DFT results

| compound | space group | functional | remark | result |
|---|---|---|---|---|
| W2Fe6SiGe3 | #107 | MACE-MPA-0 (machine-learned potential) | - | elastic constant C44 107.3 GPa; Poisson's ratio (Hill average) 0.326; longitudinal speed of sound in a polycrystal 5.478 km/s; transverse speed of sound in a polycrystal 2.781 km/s; elastic Debye temperature 407.7 K |
| manganese selenide | #164 | rev-vdW-DF2 | not the ground state | bulk modulus 33 GPa |